Relaxed structures from a DFT study of As on O's site at the perfect basal screw dislocation in ZnO (P63mc)

They can include metastable forms and reference structures, such as a clean host or a free molecule. Learned potentials proposed many of the starting structures, and made any amorphous part.

The host alone in the perfect supercell (288 O and 288 Zn atoms), relaxed in r2SCAN:
576
Lattice="16.8108 -15.6338 0 16.8108 15.6338 0 0 0 12.941" pbc="T T T"
O 18.679 -13.667 0
Zn 14.943 -13.04 0
O 14.943 -11.062 0
O 20.546 -11.062 0
Zn 13.075 -10.435 0
Zn 18.679 -10.435 0
O 13.075 -8.456 0
O 18.679 -8.456 0
O 24.282 -8.456 0
Zn 9.339 -7.829 0
Zn 14.943 -7.829 0
Zn 20.547 -7.829 0
O 9.339 -5.851 0
O 14.943 -5.851 0
O 20.547 -5.851 0
O 26.15 -5.851 0
Zn 7.471 -5.223 0
Zn 13.075 -5.223 0
Zn 18.679 -5.223 0
Zn 24.282 -5.223 0
O 7.471 -3.245 0
O 13.075 -3.245 0
O 18.679 -3.245 0
O 24.282 -3.245 0
O 29.886 -3.245 0
Zn 3.736 -2.618 0
Zn 9.339 -2.618 0
Zn 14.943 -2.618 0
Zn 20.547 -2.618 0
Zn 26.15 -2.618 0
O 3.736 -0.639 0
O 9.339 -0.639 0
O 14.943 -0.639 0
O 20.547 -0.639 0
O 26.15 -0.639 0
O 31.754 -0.639 0
Zn 1.868 -0.012 0
Zn 7.472 -0.012 0
Zn 13.075 -0.012 0
Zn 18.679 -0.012 0
Zn 24.282 -0.012 0
Zn 29.886 -0.012 0
O 7.472 1.966 0
O 13.075 1.966 0
O 18.679 1.966 0
O 24.282 1.966 0
O 29.886 1.966 0
Zn 3.736 2.593 0
Zn 9.339 2.593 0
Zn 14.943 2.593 0
Zn 20.547 2.594 0
Zn 26.15 2.593 0
O 9.339 4.572 0
O 14.943 4.572 0
O 20.547 4.572 0
O 26.15 4.572 0
Zn 7.472 5.199 0
Zn 13.075 5.199 0
Zn 18.679 5.199 0
Zn 24.282 5.199 0
O 13.075 7.178 0
O 18.679 7.178 0
O 24.282 7.178 0
Zn 9.339 7.805 0
Zn 14.943 7.805 0
Zn 20.547 7.805 0
O 14.943 9.783 0
O 20.547 9.783 0
Zn 13.075 10.41 0
Zn 18.679 10.41 0
O 18.679 12.389 0
Zn 14.943 13.016 0
O 15.877 -13.667 1.618
Zn 17.745 -13.04 1.618
O 12.141 -11.062 1.618
O 17.745 -11.062 1.618
Zn 15.877 -10.435 1.618
Zn 21.48 -10.435 1.618
O 10.273 -8.456 1.618
O 15.877 -8.456 1.618
O 21.481 -8.456 1.618
Zn 12.141 -7.829 1.618
Zn 17.745 -7.829 1.618
Zn 23.348 -7.829 1.618
O 6.538 -5.851 1.618
O 12.141 -5.851 1.618
O 17.745 -5.851 1.618
O 23.348 -5.851 1.618
Zn 10.273 -5.223 1.618
Zn 15.877 -5.223 1.618
Zn 21.48 -5.223 1.618
Zn 27.084 -5.223 1.618
O 4.67 -3.245 1.618
O 10.273 -3.245 1.618
O 15.877 -3.245 1.618
O 21.48 -3.245 1.618
O 27.084 -3.245 1.618
Zn 6.538 -2.618 1.618
Zn 12.141 -2.618 1.618
Zn 17.745 -2.618 1.618
Zn 23.348 -2.618 1.618
Zn 28.952 -2.618 1.618
O 0.934 -0.639 1.618
O 6.538 -0.639 1.618
O 12.141 -0.639 1.618
O 17.745 -0.639 1.618
O 23.348 -0.639 1.618
O 28.952 -0.639 1.618
Zn 4.67 -0.012 1.618
Zn 10.273 -0.012 1.618
Zn 15.877 -0.012 1.618
Zn 21.48 -0.012 1.618
Zn 27.084 -0.012 1.618
Zn 32.688 -0.012 1.618
O 4.67 1.966 1.618
O 10.273 1.966 1.618
O 15.877 1.966 1.618
O 21.48 1.966 1.618
O 27.084 1.966 1.618
Zn 6.538 2.593 1.618
Zn 12.141 2.593 1.618
Zn 17.745 2.593 1.618
Zn 23.348 2.593 1.618
Zn 28.952 2.593 1.618
O 6.538 4.572 1.618
O 12.141 4.572 1.618
O 17.745 4.572 1.618
O 23.348 4.572 1.618
Zn 10.273 5.199 1.618
Zn 15.877 5.199 1.618
Zn 21.48 5.199 1.618
Zn 27.084 5.199 1.618
O 10.273 7.178 1.618
O 15.877 7.178 1.618
O 21.48 7.178 1.618
Zn 12.141 7.805 1.618
Zn 17.745 7.805 1.618
Zn 23.348 7.805 1.618
O 12.141 9.783 1.618
O 17.745 9.783 1.618
Zn 15.877 10.41 1.618
Zn 21.48 10.41 1.618
O 15.877 12.389 1.618
Zn 17.745 13.016 1.618
O 18.679 -13.667 3.235
Zn 14.943 -13.04 3.235
O 14.943 -11.062 3.235
O 20.546 -11.062 3.235
Zn 13.075 -10.435 3.235
Zn 18.679 -10.435 3.235
O 13.075 -8.456 3.235
O 18.679 -8.456 3.235
O 24.282 -8.456 3.235
Zn 9.339 -7.829 3.235
Zn 14.943 -7.829 3.235
Zn 20.547 -7.829 3.235
O 9.339 -5.851 3.235
O 14.943 -5.851 3.235
O 20.547 -5.851 3.235
O 26.15 -5.851 3.235
Zn 7.471 -5.223 3.235
Zn 13.075 -5.223 3.235
Zn 18.679 -5.223 3.235
Zn 24.282 -5.223 3.235
O 7.471 -3.245 3.235
O 13.075 -3.245 3.235
O 18.679 -3.245 3.235
O 24.282 -3.245 3.235
O 29.886 -3.245 3.235
Zn 3.736 -2.618 3.235
Zn 9.339 -2.618 3.235
Zn 14.943 -2.618 3.235
Zn 20.547 -2.618 3.235
Zn 26.15 -2.618 3.235
O 3.736 -0.639 3.235
O 9.339 -0.639 3.235
O 14.943 -0.639 3.235
O 20.547 -0.639 3.235
O 26.15 -0.639 3.235
O 31.754 -0.639 3.235
Zn 1.868 -0.012 3.235
Zn 7.472 -0.012 3.235
Zn 13.075 -0.012 3.235
Zn 18.679 -0.012 3.235
Zn 24.282 -0.012 3.235
Zn 29.886 -0.012 3.235
O 7.472 1.966 3.235
O 13.075 1.966 3.235
O 18.679 1.966 3.235
O 24.282 1.966 3.235
O 29.886 1.966 3.235
Zn 3.736 2.593 3.235
Zn 9.339 2.593 3.235
Zn 14.943 2.593 3.235
Zn 20.547 2.594 3.235
Zn 26.15 2.593 3.235
O 9.339 4.572 3.235
O 14.943 4.572 3.235
O 20.547 4.572 3.235
O 26.15 4.572 3.235
Zn 7.472 5.199 3.235
Zn 13.075 5.199 3.235
Zn 18.679 5.199 3.235
Zn 24.282 5.199 3.235
O 13.075 7.178 3.235
O 18.679 7.178 3.235
O 24.282 7.178 3.235
Zn 9.339 7.805 3.235
Zn 14.943 7.805 3.235
Zn 20.547 7.805 3.235
O 14.943 9.783 3.235
O 20.547 9.783 3.235
Zn 13.075 10.41 3.235
Zn 18.679 10.41 3.235
O 18.679 12.389 3.235
Zn 14.943 13.016 3.235
O 15.877 -13.667 4.853
Zn 17.745 -13.04 4.853
O 12.141 -11.062 4.853
O 17.745 -11.062 4.853
Zn 15.877 -10.435 4.853
Zn 21.48 -10.435 4.853
O 10.273 -8.456 4.853
O 15.877 -8.456 4.853
O 21.481 -8.456 4.853
Zn 12.141 -7.829 4.853
Zn 17.745 -7.829 4.853
Zn 23.348 -7.829 4.853
O 6.538 -5.851 4.853
O 12.141 -5.851 4.853
O 17.745 -5.851 4.853
O 23.348 -5.851 4.853
Zn 10.273 -5.223 4.853
Zn 15.877 -5.223 4.853
Zn 21.48 -5.223 4.853
Zn 27.084 -5.223 4.853
O 4.67 -3.245 4.853
O 10.273 -3.245 4.853
O 15.877 -3.245 4.853
O 21.48 -3.245 4.853
O 27.084 -3.245 4.853
Zn 6.538 -2.618 4.853
Zn 12.141 -2.618 4.853
Zn 17.745 -2.618 4.853
Zn 23.348 -2.618 4.853
Zn 28.952 -2.618 4.853
O 0.934 -0.639 4.853
O 6.538 -0.639 4.853
O 12.141 -0.639 4.853
O 17.745 -0.639 4.853
O 23.348 -0.639 4.853
O 28.952 -0.639 4.853
Zn 4.67 -0.012 4.853
Zn 10.273 -0.012 4.853
Zn 15.877 -0.012 4.853
Zn 21.48 -0.012 4.853
Zn 27.084 -0.012 4.853
Zn 32.688 -0.012 4.853
O 4.67 1.966 4.853
O 10.273 1.966 4.853
O 15.877 1.966 4.853
O 21.48 1.966 4.853
O 27.084 1.966 4.853
Zn 6.538 2.593 4.853
Zn 12.141 2.593 4.853
Zn 17.745 2.593 4.853
Zn 23.348 2.593 4.853
Zn 28.952 2.593 4.853
O 6.538 4.572 4.853
O 12.141 4.572 4.853
O 17.745 4.572 4.853
O 23.348 4.572 4.853
Zn 10.273 5.199 4.853
Zn 15.877 5.199 4.853
Zn 21.48 5.199 4.853
Zn 27.084 5.199 4.853
O 10.273 7.178 4.853
O 15.877 7.178 4.853
O 21.48 7.178 4.853
Zn 12.141 7.805 4.853
Zn 17.745 7.805 4.853
Zn 23.348 7.805 4.853
O 12.141 9.783 4.853
O 17.745 9.783 4.853
Zn 15.877 10.41 4.853
Zn 21.48 10.41 4.853
O 15.877 12.389 4.853
Zn 17.745 13.016 4.853
O 18.679 -13.667 6.471
Zn 14.943 -13.04 6.471
O 14.943 -11.062 6.471
O 20.546 -11.062 6.471
Zn 13.075 -10.435 6.471
Zn 18.679 -10.435 6.471
O 13.075 -8.456 6.471
O 18.679 -8.456 6.471
O 24.282 -8.456 6.471
Zn 9.339 -7.829 6.471
Zn 14.943 -7.829 6.471
Zn 20.547 -7.829 6.471
O 9.339 -5.851 6.471
O 14.943 -5.851 6.471
O 20.547 -5.851 6.471
O 26.15 -5.851 6.471
Zn 7.471 -5.223 6.471
Zn 13.075 -5.223 6.471
Zn 18.679 -5.223 6.471
Zn 24.282 -5.223 6.471
O 7.471 -3.245 6.471
O 13.075 -3.245 6.471
O 18.679 -3.245 6.471
O 24.282 -3.245 6.471
O 29.886 -3.245 6.471
Zn 3.736 -2.618 6.471
Zn 9.339 -2.618 6.471
Zn 14.943 -2.618 6.471
Zn 20.547 -2.618 6.471
Zn 26.15 -2.618 6.471
O 3.736 -0.639 6.471
O 9.339 -0.639 6.471
O 14.943 -0.639 6.471
O 20.547 -0.639 6.471
O 26.15 -0.639 6.471
O 31.754 -0.639 6.471
Zn 1.868 -0.012 6.471
Zn 7.472 -0.012 6.471
Zn 13.075 -0.012 6.471
Zn 18.679 -0.012 6.471
Zn 24.282 -0.012 6.471
Zn 29.886 -0.012 6.471
O 7.472 1.966 6.471
O 13.075 1.966 6.471
O 18.679 1.966 6.471
O 24.282 1.966 6.471
O 29.886 1.966 6.471
Zn 3.736 2.593 6.471
Zn 9.339 2.593 6.471
Zn 14.943 2.593 6.471
Zn 20.547 2.594 6.471
Zn 26.15 2.593 6.471
O 9.339 4.572 6.471
O 14.943 4.572 6.471
O 20.547 4.572 6.471
O 26.15 4.572 6.471
Zn 7.472 5.199 6.471
Zn 13.075 5.199 6.471
Zn 18.679 5.199 6.471
Zn 24.282 5.199 6.471
O 13.075 7.178 6.471
O 18.679 7.178 6.471
O 24.282 7.178 6.471
Zn 9.339 7.805 6.471
Zn 14.943 7.805 6.471
Zn 20.547 7.805 6.471
O 14.943 9.783 6.471
O 20.547 9.783 6.471
Zn 13.075 10.41 6.471
Zn 18.679 10.41 6.471
O 18.679 12.389 6.471
Zn 14.943 13.016 6.471
O 15.877 -13.667 8.088
Zn 17.745 -13.04 8.088
O 12.141 -11.062 8.088
O 17.745 -11.062 8.088
Zn 15.877 -10.435 8.088
Zn 21.48 -10.435 8.088
O 10.273 -8.456 8.088
O 15.877 -8.456 8.088
O 21.481 -8.456 8.088
Zn 12.141 -7.829 8.088
Zn 17.745 -7.829 8.088
Zn 23.348 -7.829 8.088
O 6.538 -5.851 8.088
O 12.141 -5.851 8.088
O 17.745 -5.851 8.088
O 23.348 -5.851 8.088
Zn 10.273 -5.223 8.088
Zn 15.877 -5.223 8.088
Zn 21.48 -5.223 8.088
Zn 27.084 -5.223 8.088
O 4.67 -3.245 8.088
O 10.273 -3.245 8.088
O 15.877 -3.245 8.088
O 21.48 -3.245 8.088
O 27.084 -3.245 8.088
Zn 6.538 -2.618 8.088
Zn 12.141 -2.618 8.088
Zn 17.745 -2.618 8.088
Zn 23.348 -2.618 8.088
Zn 28.952 -2.618 8.088
O 0.934 -0.639 8.088
O 6.538 -0.639 8.088
O 12.141 -0.639 8.088
O 17.745 -0.639 8.088
O 23.348 -0.639 8.088
O 28.952 -0.639 8.088
Zn 4.67 -0.012 8.088
Zn 10.273 -0.012 8.088
Zn 15.877 -0.012 8.088
Zn 21.48 -0.012 8.088
Zn 27.084 -0.012 8.088
Zn 32.688 -0.012 8.088
O 4.67 1.966 8.088
O 10.273 1.966 8.088
O 15.877 1.966 8.088
O 21.48 1.966 8.088
O 27.084 1.966 8.088
Zn 6.538 2.593 8.088
Zn 12.141 2.593 8.088
Zn 17.745 2.593 8.088
Zn 23.348 2.593 8.088
Zn 28.952 2.593 8.088
O 6.538 4.572 8.088
O 12.141 4.572 8.088
O 17.745 4.572 8.088
O 23.348 4.572 8.088
Zn 10.273 5.199 8.088
Zn 15.877 5.199 8.088
Zn 21.48 5.199 8.088
Zn 27.084 5.199 8.088
O 10.273 7.178 8.088
O 15.877 7.178 8.088
O 21.48 7.178 8.088
Zn 12.141 7.805 8.088
Zn 17.745 7.805 8.088
Zn 23.348 7.805 8.088
O 12.141 9.783 8.088
O 17.745 9.783 8.088
Zn 15.877 10.41 8.088
Zn 21.48 10.41 8.088
O 15.877 12.389 8.088
Zn 17.745 13.016 8.088
O 18.679 -13.667 9.706
Zn 14.943 -13.04 9.706
O 14.943 -11.062 9.706
O 20.546 -11.062 9.706
Zn 13.075 -10.435 9.706
Zn 18.679 -10.435 9.706
O 13.075 -8.456 9.706
O 18.679 -8.456 9.706
O 24.282 -8.456 9.706
Zn 9.339 -7.829 9.706
Zn 14.943 -7.829 9.706
Zn 20.547 -7.829 9.706
O 9.339 -5.851 9.706
O 14.943 -5.851 9.706
O 20.547 -5.851 9.706
O 26.15 -5.851 9.706
Zn 7.471 -5.223 9.706
Zn 13.075 -5.223 9.706
Zn 18.679 -5.223 9.706
Zn 24.282 -5.223 9.706
O 7.471 -3.245 9.706
O 13.075 -3.245 9.706
O 18.679 -3.245 9.706
O 24.282 -3.245 9.706
O 29.886 -3.245 9.706
Zn 3.736 -2.618 9.706
Zn 9.339 -2.618 9.706
Zn 14.943 -2.618 9.706
Zn 20.547 -2.618 9.706
Zn 26.15 -2.618 9.706
O 3.736 -0.639 9.706
O 9.339 -0.639 9.706
O 14.943 -0.639 9.706
O 20.547 -0.639 9.706
O 26.15 -0.639 9.706
O 31.754 -0.639 9.706
Zn 1.868 -0.012 9.706
Zn 7.472 -0.012 9.706
Zn 13.075 -0.012 9.706
Zn 18.679 -0.012 9.706
Zn 24.282 -0.012 9.706
Zn 29.886 -0.012 9.706
O 7.472 1.966 9.706
O 13.075 1.966 9.706
O 18.679 1.966 9.706
O 24.282 1.966 9.706
O 29.886 1.966 9.706
Zn 3.736 2.593 9.706
Zn 9.339 2.593 9.706
Zn 14.943 2.593 9.706
Zn 20.547 2.594 9.706
Zn 26.15 2.593 9.706
O 9.339 4.572 9.706
O 14.943 4.572 9.706
O 20.547 4.572 9.706
O 26.15 4.572 9.706
Zn 7.472 5.199 9.706
Zn 13.075 5.199 9.706
Zn 18.679 5.199 9.706
Zn 24.282 5.199 9.706
O 13.075 7.178 9.706
O 18.679 7.178 9.706
O 24.282 7.178 9.706
Zn 9.339 7.805 9.706
Zn 14.943 7.805 9.706
Zn 20.547 7.805 9.706
O 14.943 9.783 9.706
O 20.547 9.783 9.706
Zn 13.075 10.41 9.706
Zn 18.679 10.41 9.706
O 18.679 12.389 9.706
Zn 14.943 13.016 9.706
O 15.877 -13.667 11.323
Zn 17.745 -13.04 11.323
O 12.141 -11.062 11.323
O 17.745 -11.062 11.323
Zn 15.877 -10.435 11.323
Zn 21.48 -10.435 11.323
O 10.273 -8.456 11.323
O 15.877 -8.456 11.323
O 21.481 -8.456 11.323
Zn 12.141 -7.829 11.323
Zn 17.745 -7.829 11.323
Zn 23.348 -7.829 11.323
O 6.538 -5.851 11.323
O 12.141 -5.851 11.323
O 17.745 -5.851 11.323
O 23.348 -5.851 11.323
Zn 10.273 -5.223 11.323
Zn 15.877 -5.223 11.323
Zn 21.48 -5.223 11.323
Zn 27.084 -5.223 11.323
O 4.67 -3.245 11.323
O 10.273 -3.245 11.323
O 15.877 -3.245 11.323
O 21.48 -3.245 11.323
O 27.084 -3.245 11.323
Zn 6.538 -2.618 11.323
Zn 12.141 -2.618 11.323
Zn 17.745 -2.618 11.323
Zn 23.348 -2.618 11.323
Zn 28.952 -2.618 11.323
O 0.934 -0.639 11.323
O 6.538 -0.639 11.323
O 12.141 -0.639 11.323
O 17.745 -0.639 11.323
O 23.348 -0.639 11.323
O 28.952 -0.639 11.323
Zn 4.67 -0.012 11.323
Zn 10.273 -0.012 11.323
Zn 15.877 -0.012 11.323
Zn 21.48 -0.012 11.323
Zn 27.084 -0.012 11.323
Zn 32.688 -0.012 11.323
O 4.67 1.966 11.323
O 10.273 1.966 11.323
O 15.877 1.966 11.323
O 21.48 1.966 11.323
O 27.084 1.966 11.323
Zn 6.538 2.593 11.323
Zn 12.141 2.593 11.323
Zn 17.745 2.593 11.323
Zn 23.348 2.593 11.323
Zn 28.952 2.593 11.323
O 6.538 4.572 11.323
O 12.141 4.572 11.323
O 17.745 4.572 11.323
O 23.348 4.572 11.323
Zn 10.273 5.199 11.323
Zn 15.877 5.199 11.323
Zn 21.48 5.199 11.323
Zn 27.084 5.199 11.323
O 10.273 7.178 11.323
O 15.877 7.178 11.323
O 21.48 7.178 11.323
Zn 12.141 7.805 11.323
Zn 17.745 7.805 11.323
Zn 23.348 7.805 11.323
O 12.141 9.783 11.323
O 17.745 9.783 11.323
Zn 15.877 10.41 11.323
Zn 21.48 10.41 11.323
O 15.877 12.389 11.323
Zn 17.745 13.016 11.323
